Formula, Theory, Remark, log10 of the forward reaction rate per site in s⁻¹ at unit coverages and 200 °C, log10 of the forward reaction rate per site in s⁻¹ at unit coverages and 300 °C, log10 of the forward reaction rate per site in s⁻¹ at unit coverages and 400 °C, log10 of the backward rate constant in site⁻¹ s⁻¹ at 300 °C and unit coverages
elementary step CH2CCHCCH* + O* → CHCCHCCH* + OH* on Mo(321), harmonic transition-state theory on optB88-vdW//rev-vdW-DF2, the same calculation in rev-vdW-DF2 missed its lab check on barriers, 1.6, 3.5, 4.9, 6.5